Simulation summary

Ag2CdGeS4 (space group Pmn21) was studied in GGA-PBEsol, where its formation energy per atom equals -0.35 eV per atom.
AuCu2GaMg4 (space group R-3m, no. 166) was studied in r²SCAN+SOC, where its formation energy per atom equals -0.23 eV per atom.
Within AM05, AlV2 (space group I4/mcm, no. 140) (remark: doubtful) is found to have an average volume per atom of 14.2 Å³ per atom.
Within AM05, Ba3FeO9Sn2 (space group P-3m1, no. 164) (at 2.5 GPa) is found to have an average volume per atom of 13.4 Å³ per atom.